Simulation summary

| Formula | System | Functional | Remark | Average magnitude of C_Q = e²qQ/h for ¹¹⁵In over 7 sites where the species is In [MHz] | Smallest ¹¹⁵In NMR quadrupolar coupling magnitude C_Q among 7 sites where the atom in question is indium [MHz] | Maximum magnitude of the ¹¹⁵In quadrupolar coupling constant C_Q over 7 In sites [MHz] | ¹¹⁵In C_Q magnitude std. dev. (1σ, 7 In sites) [MHz] |
|---|---|---|---|---|---|---|---|
| a-InGaZnO4 (cooling rate 3 K/ps) | nearest metal to an H on metal at an O vacancy holding two H (charge 0) | HSE06 on r2SCAN geometries | such values missed their lab check, which had only other elements; a learned potential made the glass; some sites include a lasting rearrangement of the glass | 324 | 163 | 418 | 95 |